Computed values

Crystal	Symmetry	Case	Functional	Remark	Result
AsNb2P	C2	zirconium-on-niobium substitution (site 3 of 5), substituted fraction x = 1/16	PET-OMAD-S (machine-learned potential)	-	ΔE_sub -0.60 eV
Mg2TaN3	C2/m	Mo substituting for Ta, 1 in 6	optB86b-vdW	doubtful: the moment doesn't fit the electron count, so bands are partly filled on this k-mesh	theoretical largest gap near E_F 1.094 eV; theoretical HOMO-LUMO energy gap ΔE_HL 0.000 eV
CSi7	C2/m	-	PET-OMat-S (machine-learned potential)	-	atomic volume 18.9 Å^3/atom
C8Si5W3	Pm	boron-on-carbon substitution (site 7 of 8), substituted fraction x = 1/16	GGA-PBEsol	-	near-Fermi-level density of states (DOS, window half-width ≈ 0.4 eV) 0.383 states/eV per atom
Ba2CoO7Si2	C2/c	neutral interstitial hydrogen, calculated in a cell of 24 atoms	GGA-PBEsol	-	cell spin magnetic moment 5 μ_B; largest atomic spin magnetic moment 2.355 μ_B
BaLa2O2(101) slab	I4/mmm	12.2-Å-thick slab	GGA-PBEsol	-	near-Fermi-level density of states (DOS, window half-width ≈ 0.2 eV) 1.139 states/eV per atom
Ga9Ir2Y3	C2/m	neutral interstitial oxygen, 28-atom cell, chemical potentials of the pure elements	MACE-MPA-0 (machine-learned potential)	-	E_f -2.68 eV
C2Hf5N4Ti	P-3m1	neutral hafnium-site vacancy (site 2 of 3), calculated in a cell of 36 atoms	GGA-PBEsol	-	near-Fermi-level density of states (DOS, window half-width ≈ 0.4 eV) 0.198 states/eV per atom
TiCu2	P63/mmc	(10-10) surface, 4.2 Å film	r²SCAN	-	average distance from each atom to its closest neighbor 2.432 angstrom; vertical distance between the film's topmost and bottommost nuclei 2.879 angstrom; separation of the closest pair of atoms 2.376 angstrom
O3SiSn	Cmcm	-	rev-vdW-DF2	-	mass density 5.646 g/cm^3; average distance from each atom to its closest neighbor 1.914 angstrom; cell length a 2.777 angstrom; b-axis length 11.61 angstrom; lattice constant c 7.106 angstrom; mean separation ⟨d⟩ between silicon and its 6 closest neighbors 1.829 angstrom
γ-molybdenum monocarbide	P-6m2	-	LDA	-	near-Fermi-level density of states (DOS, window half-width ≈ 0.4 eV) 0.232 states/eV per atom
Zr2NbAg	-	(110) film, about 7 Å thick, with Cd for the outermost Ag	rMS-RPBEl	-	vacuum work function 4.07 eV
full-Heusler AlCo2Mn	-	copper-on-cobalt substitution, 6.25% Cu doping	GGA-PBEsol	-	cell length a 5.644 angstrom; avg. dopant–NN distance (8 neighbors) 2.482 angstrom; change in cell volume per atom 1.030 %
As2MoNb	Pc	-	r²SCAN	-	theoretical electronic band gap 0.00 eV
MgI2	R-3m	-	r²SCAN+rVV10	-	conduction-band effective mass 0.59 mₑ
Ge5Si7	Pm	-	HSE	-	theoretical largest gap near E_F 0.941 eV; theoretical HOMO-LUMO energy gap ΔE_HL 0.941 eV
Ag5Al6(100) slab	C2/m	9.3-Å-thick slab	MS0	doubtful: it includes the strain energy of another functional's geometry	surface energy σ 0.95 J/m2
Zr2O	P42/mnm	(001) surface, 4.9 Å film	LDA	doubtful: it includes the strain energy of another functional's geometry	surface energy σ 1.96 J/m2
HgZn2SeTe2	Pm	neutral Zn vacancy (site 1 of 4), 24-atom cell	r²SCAN	-	average nearest-neighbor outward relaxation at the defect site -0.086 angstrom; largest atomic shift in the host crystal 0.279 angstrom
Au2AgIn2	Pmmn	-	HISS	-	near-Fermi-level density of states (DOS, window half-width ≈ 0.4 eV) 0.290 states/eV per atom
In7Rh5	I4mm	-	OFR2	-	near-Fermi-level density of states (DOS, window half-width ≈ 0.4 eV) 0.597 states/eV per atom
Ba2PdAg3Sb4	P-4m2	Pb substituting for Ag (4-fold site), 1 in 12	r²SCAN	-	near-Fermi-level density of states (DOS, window half-width ≈ 0.4 eV) 0.417 states/eV per atom
O3SZn4(100) slab	I-42m	7.2-Å-thick slab	BLYP	-	EA 3.71 eV
Ca2IrPd3Sn4	P-4m2	bismuth-on-tin substitution (site 1 of 3), substituted fraction x = 1/16	GGA-PBEsol	-	ΔE_sub 0.64 eV
Cu2OTi4	Fd-3m	manganese-on-copper substitution, substituted fraction x = 1/8	GGA-PBEsol	-	near-Fermi-level density of states (DOS, window half-width ≈ 0.4 eV) 0.905 states/eV per atom; spin polarization near the Fermi level -1.99 %; cell spin magnetic moment 1.445 μ_B; largest atomic spin magnetic moment 0.121 μ_B
Sb4Y2Zn	P-4m2	neutral zinc on the antimony site (site 2 of 3), 28-atom cell, chemical potentials of the pure elements	HSE	doubtful: it includes the strain energy of another functional's geometry	E_f 0.53 eV
ZnIn6GeN8	Pm	neutral Ge-on-In antisite (site 6 of 6), 32-atom cell	r²SCAN+D3(BJ)-ATM	-	theoretical HOMO-LUMO energy gap ΔE_HL 0.000 eV
AgHfZr(110) slab	P4/mmm	4.5-Å-thick slab	r²SCAN+SOC	-	vacuum work function 3.93 eV
Co3Si	Cmcm	(001) surface, 3.6 Å film	HSE	-	near-Fermi-level density of states (DOS, window half-width ≈ 0.2 eV) 0.263 states/eV per atom; spin polarization near the Fermi level 11.30 %; largest atomic spin magnetic moment 1.870 μ_B
CoLa4Te2(100) slab	I4/mmm	12.1-Å-thick slab	GGA-PBEsol	-	near-Fermi-level density of states (DOS, window half-width ≈ 0.2 eV) 1.073 states/eV per atom
Te3SeO8	C2	-	r²SCAN	doubtful: the cell and its end members may not have kept one structure	energy of mixing ΔE_mix (reference states: TeO2 and SeO2, both in space group P41212) 1.407 meV per atom
Na2O4RbSb	I-42m	-	MACE-MPA-0 (machine-learned potential)	-	lowest optical phonon frequency at Γ (imaginary shown as negative) 80.10 1/cm